BiSbSe3S (space group Cm) was studied in r2SCAN+rVV10, where its magnetic moment per atom equals 0.00 μB/atom.
Within rev-vdW-DF2, Pb2TlNb5Te2 (space group P4/mmm) is found to have a magnetic moment per atom of 0.00 μB/atom.
Within r2SCAN, In5Pt3Cs9 (space group P-6m2) is found to have a magnetic moment per atom of 0.00 μB/atom.
Ag4CdSn (space group Amm2) was studied in r2SCAN, where its magnetic moment per atom equals 0.00 μB/atom.
CsHTe (space group I4/m) was studied in r2SCAN+rVV10, where its magnetic moment per atom equals 0.00 μB/atom.
BeAsP (space group Pna2_1) was studied in HSE06, where its magnetic moment per atom equals 0.00 μB/atom.
GaRhMg (space group P-3m1) was studied in r2SCAN, where its magnetic moment per atom equals 0.00 μB/atom.
Within r2SCAN, LiBO2 (space group Pna2_1) is found to have a magnetic moment per atom of 0.00 μB/atom.
Within r2SCAN, AlFeMnSc (space group F-43m) is found to have a magnetic moment per atom of 0.75 μB/atom.
Within r2SCAN+rVV10, Bi8Te (space group Pnma) is found to have a magnetic moment per atom of 0.00 μB/atom.
PdTa2Se6 (space group C2/m) was studied in r2SCAN+rVV10, where its magnetic moment per atom equals 0.00 μB/atom.
Within r2SCAN, Zr3Y2Li4N7 (space group P-3m1) is found to have a magnetic moment per atom of 0.00 μB/atom.